Sn_In + H near the interface of amorphous Al<sub>2</sub>O<sub>3</sub> on amorphous In<sub>3</sub>GaZn<sub>2</sub>O<sub>8</sub>, 0.0 angstroms inside the Al<sub>2</sub>O<sub>3</sub> (amorphous) from interface 1 / HSE06 hybrid DFT (remark: one site in one model; not checked against measurements) / binding energy of H relative to interstitial H at 5.3 Å into the amorphous In<sub>3</sub>GaZn<sub>2</sub>O<sub>8</sub>, positive for bound, E<sub>F</sub> at the a-In<sub>3</sub>GaZn<sub>2</sub>O<sub>8</sub> VBM -0.66 eV / E<sub>b</sub>(H) referenced to H interstitial 5.3 Å inside a-In<sub>3</sub>GaZn<sub>2</sub>O<sub>8</sub>, bound > 0, E<sub>F</sub> = midgap of a-In<sub>3</sub>GaZn<sub>2</sub>O<sub>8</sub> -0.66 eV / E<sub>b</sub>(H) referenced to H interstitial 5.3 Å inside a-In<sub>3</sub>GaZn<sub>2</sub>O<sub>8</sub>, bound > 0, E<sub>F</sub> = E<sub>C</sub> of a-In<sub>3</sub>GaZn<sub>2</sub>O<sub>8</sub> -0.66 eV